First-principles data

| Crystal | Case | Method | Remark | In 3d binding energy relative to the average for indium in the defect-free film [eV] |
|---|---|---|---|---|
| amorphous mixed oxide of indium, gallium and zinc in the atomic proportions 10:1:1 | In atom (with a share of the trapped electrons; neighbours O at 2.05, 2.21, 2.36 and 2.43 Å; nearest metal Ga at 2.70 Å; 1.79 Å from the defect) at an O vacancy holding one H (charge -1; as H on metal; the missing O was bonded to 3 In and 1 Ga; nearest metals In at 1.8 Å, Ga at 1.9 Å, In at 2.4 Å, In at 2.8 Å and In at 3.4 Å) | HSE06 ΔSCF on r2SCAN geometries | not checked against measurements; a learned potential made the glass; it may ionize in a larger cell; metals trap two of the electrons, and in HSE06 such forms are almost never as stable as charge +1; without the cell's charged background, about 0.2 eV higher per unit of positive charge | -0.40 |
| indium zinc oxide (amorphous, 1 In per 1 Zn) | In atom (with a share of the trapped electrons; neighbours O at 2.12, 2.22, 2.29 and 2.38 Å; nearest metal Zn at 2.84 Å; 1.95 Å from the defect) at an O vacancy with one H 3.6 Å away (charge -1; as H on metal; the missing O was bonded to 1 In and 3 Zn; the metals nearest to the vacant site are In at 2.0 Å, Zn at 2.1 Å, In at 2.4 Å, In at 2.6 Å and Zn at 3.1 Å) | LAK ΔSCF on r2SCAN geometries | not checked against measurements; a learned potential made the glass; it may ionize in a larger cell; metals trap two of the electrons, and in HSE06 such forms are almost never as stable as charge +1; without the cell's charged background, about 0.2 eV higher per unit of positive charge | -0.65 |